{"formula": "ordered SnS0.4Se0.6", "sg": "No. 139", "case": "at the lattice parameters of Pb5S2Se3", "xc": "DFT (PBEsol)", "remark": "without LO-TO splitting", "top zone-centre optical mode [1/cm]": 171}
{"formula": "Ta2W4Mo", "sg": "R-3m", "xc": "EAM (force field)", "remark": "without LO-TO splitting", "top zone-centre optical mode [1/cm]": 218}